Computed values

orthorhombic lutetium tungstate, Liᵢ / r2SCAN / binding energy Eb of one inserted Li atom: 0.53 eV / voltage on addition of one Li atom: 0.53 V / change in cell volume induced by one extra lithium atom: -29.2 Å3 / difference in total cell magnetic moment (with minus without one interstitial Li atom): 1 Bohr magnetons
orthorhombic TiGd₂O₅, Liᵢ / r2SCAN (remark: may include the filling of a band) / binding energy Eb of one inserted Li atom: -0.19 eV / voltage on addition of one Li atom: -0.19 V